| compound | space group | case | functional | remark | result |
|---|---|---|---|---|---|
| RbFeAs2O7 | P21/c, no. 14 | - | r2SCAN+U | - | maximum magnetic moment on an individual atom 4.04 Bohr magnetons; saturation magnetic polarisation Js 0.00 T; energetic preference for ferromagnetism over the lowest-lying alternative ordering -13.2 meV per magnetic atom |
| IrSiTe | Pbca, no. 61 | (001) face | RPBE | on (001), next to Ir | dissociative chemisorption energy of H2 with fragments on neighbouring sites at the RPBE level -0.21 eV |
| NaCaNd3GeS4 | Cm, no. 8 | - | r²SCAN | - | shear modulus 40 GPa; elastic modulus 99 GPa |
| Cu2HgSnTeSe3 | Cm, no. 8 | - | r2SCAN+rVV10 | - | shear modulus 20 GPa; elastic modulus 55 GPa |
| OsSi4P4 | P1 | - | DD-r2SCANH with spin-orbit coupling | - | calculated band gap Eg 1.87 eV |
| Hf2Os4SnSi | P4/mmm | - | G0W0 with spin-orbit coupling | - | calculated band gap Eg 0.49 eV |
| Sr3SiO5 | Pa-3 | - | PBEsol | - | density ρ 4.71 g/cm3; ΔE vs. competing phases 35 meV per atom |
| MgCdS2 | R32, no. 155 | - | HSE06 | - | calculated minimum direct band gap 3.09 eV; calculated electronic band gap Eg with SOC included 3.08 eV |